Within r2SCAN on HSE06 geometries, Ga-site Mg in wurtzite gallium nitride in P6$_3$mc (charge 0, spin 1/2, about C1 symmetry, nucleus: Ga with 4 N at 1.90 to 1.96 Å, 1.9 Å from the atom with the most spin, mean of 2 alike) (remark: may not be the lowest state of this charge; the cell is far too small for this state) is found to have a C$_Q$(⁶⁹Ga) of -11.2 MHz and a spin density integrated over the atom's Voronoi cell of -0.001 electrons.